La$_3$Cd$_2$As$_6$ (C2/m), r2SCAN-optimized geometry with lattice parameters b < c < a by LAK => mean Fermi velocity 13.1 ×10⁵ m/s
Ti2Ni-type Mg$_2$Pd, geometry optimized at the r²SCAN level by LAK => mean Fermi velocity 6.84 ×10⁵ m/s